Computed values

Re diffusion in Rh (bulk)
functional: DFT-PBEsol
remark: the same calculation in r2SCAN missed its lab check; not relaxed in its magnetic state
Re–V pair migration energy (Rh sites): 2.84 eV

NbB2 (niobium diboride) (No. 191), vacancy-assisted Rh migration, Nb-site substitutional–vacancy pair, vacancy also on the Nb site
functional: optB86b-vdW on r2SCAN geometries
remark: the same calculation in r2SCAN missed its lab check
activation energy of diffusion at a fixed vacancy concentration: 4.58 eV

In2O3 (amorphous), one He atom, at one cell's bottleneck, in a ring of 4 In and 4 O atoms, centred 1.41 Å from the nearest atom of the undisturbed glass, closest contact He to In 2.17 Å
functional: transition-state theory on r2SCAN+rVV10
remark: not checked against measurements; a learned potential made the glass; bonds of the glass change; uncertain by an order of magnitude or more; a real film may be far more permeable
base-10 logarithm of the gas permeability of that cell in mol/(m·s·Pa) at 25 °C in the dilute limit: -37.6
base-10 logarithm of the gas permeability of that cell in mol/(m·s·Pa) at 200 °C in the dilute limit: -28.6
base-10 logarithm of the gas permeability of that cell in mol/(m·s·Pa) at 400 °C in the dilute limit: -24.1

wurtzite Al0.67Sc0.33N(0001) film sandwiched between two Mo(110) electrodes under short-circuit boundary conditions, 8 cation planes thick, ordered alloy with zigzag chains of the rarer cation, bcc Mo strained to fit the film, single domain, with Mg in place of all the outermost cations at its top interface, polarized away from the top interface
functional: r2SCAN+rVV10
remark: not checked against measurements
ratio of the out-of-plane polarization in the middle of the film to that of the bulk: 98 %